{"formula": "HCOOH* dissociating to HCOO* + H* on Ru(0001) at 3.1 Me-amd/nm²", "case": "1.59 nm² cell, Me-amd: N,N'-dimethylacetamidinate", "xc": "rev-vdW-DF2", "O-H bond length in the transition state (breaking bond) [Å]": 1.22, "magnitude of the imaginary vibrational wavenumber at the saddle point, slab kept rigid [cm-1]": 912, "Bader charge on the adsorbate in the transition state (net) [e]": -0.36, "ΔE_ZPE‡ for the forward reaction [eV]": -0.15}